First-principles data

Q: What does vdW-DF-cx give for a 2D sheet of Br1 Cl1 In2 in No. 38 (1L nanosheet)?
A: The hole effective mass (harmonic mean over directions) is 0.596 m_e.

Q: What does GLLB-SC give for Cd3 Hg1 Se5 Zn1 in No. 8?
A: The hole effective mass (harmonic mean over directions) is 0.186 m_e.

Task: estimate the LAK result for Mg2 Na2 P1 Sb1 in No. 8.
Answer: hole effective mass (harmonic mean over directions) 0.425 m_e

Task: estimate the PBE+D3 result for Cd2 Se3 Te1 Zn2 in No. 42.
Answer: hole effective mass (harmonic mean over directions) 0.154 m_e

Task: estimate the rev-vdW-DF2 result for a 2D sheet of In2 Se1 Te1 in No. 8 (2-layer stack).
Answer: hole effective mass (harmonic mean over directions) 1.547 m_e

Task: estimate the r2SCAN+D3(BJ)-ATM result for O8 Sc1 Ta2 Y1 in No. 3.
Answer: hole effective mass (harmonic mean over directions) 2.458 m_e

Q: What does PBE+D3(BJ) give for Cd1 S4 Se2 Zn5 in No. 8?
A: The hole effective mass (harmonic mean over directions) is 0.359 m_e.

Task: estimate the r2SCAN+D3(BJ) result for HfZrGe2O8 in Pm (remark: doubtful).
Answer: hole effective mass (harmonic mean over directions) 2.259 m_e

Task: estimate the GGA-PBE result for Al4 As5 Ga1 in No. 44.
Answer: hole effective mass (harmonic mean over directions) 0.213 m_e

Task: estimate the DFT-LDA result for a sheet of Mo2S2SeTe in Cm (2 layers).
Answer: hole effective mass (harmonic mean over directions) 1.378 m_e

Task: estimate the r2SCAN meta-GGA result for V4Fe4Bi3Sb in P-43m.
Answer: hole effective mass (harmonic mean over directions) 1.028 m_e, G_H 40.44 GPa, aggregate Young's modulus Y (VRH) 111.8 GPa, formation energy referenced to the F4̄3m phases of VFeSb and VFeBi 3.441 meV per atom, Poisson's ratio (Hill) 0.382 and longitudinal sound velocity v_l (polycrystalline) 4.672 km/s

Q: What does r2SCAN+D3(BJ) give for a 2D sheet of S1 Se1 Sn1 in No. 12 (2-layer stack)?
A: The hole effective mass (harmonic mean over directions) is 0.591 m_e.